CoMn (space group R-3m, #166) (constrained to the CoAl lattice) was studied in GGA-PBE, where its net magnetic moment μ equals 1.91 μB/atom.

Within AM05, Ca3FeN3 (space group P63/m, #176) (-0.5% (0001) biaxial strain) is found to have a net magnetic moment μ of 0.00 μB/atom.

Ti3Mo (space group Fm-3m, #225) was studied in GGA-PBEsol, where its net magnetic moment μ equals 0.00 μB/atom.

Within r²SCAN, KMnAl10O17 (space group R3m, #160) is found to have a net magnetic moment μ of 0.14 μB/atom.

W2CoAg (space group Pmmm) (on the lattice of Ru2CoAg) was studied in GGA-PBEsol, where its net magnetic moment μ equals 0.00 μB/atom.

Sr2MnO4 (space group I4/mmm) (+1.6% biaxial strain in the (001) plane) was studied in HSEsol, where its net magnetic moment μ equals 0.00 μB/atom.

Within revPBE, K2RuCl3Br3 (space group R3m, #160) (+3% (0001) biaxial strain) is found to have a net magnetic moment μ of 0.22 μB/atom.

HfCrN2 (space group P-3m1, #164) was studied in GGA-PBEsol, where its net magnetic moment μ equals 0.58 μB/atom.

SrCaV2O6 (space group Cmcm, #63) was studied in PBE+U, where its net magnetic moment μ equals 0.00 μB/atom.

CuCdZn2O4 (space group Amm2, #38) was studied in WC, where its net magnetic moment μ equals 0.00 μB/atom.

BaCo2As2 (space group I4/mmm, #139) (under biaxial strain of +4.5% in the (001) plane, other dimensions fixed) was studied in GGA-PBE, where its net magnetic moment μ equals 0.22 μB/atom.

LuV4Co3O12 (space group C2/m, #12) was studied in r²SCAN, where its net magnetic moment μ equals 0.11 μB/atom.

Within GGA-PBEsol, CuMn4O8 (space group R-3m, #166) (constrained to the LiMn4O8 lattice) is found to have a net magnetic moment μ of 0.85 μB/atom.

Pb2MnWO6 (space group R-3m, #166) was studied in r²SCAN, where its net magnetic moment μ equals 0.00 μB/atom.

SrAsFeMnO6 (space group R3, #146) was studied in PBE+U (remark: not the ground state), where its net magnetic moment μ equals 0.80 μB/atom.

Within GGA-PBEsol, Fe4Co3Pd (space group Im-3m) is found to have a net magnetic moment μ of 2.04 μB/atom.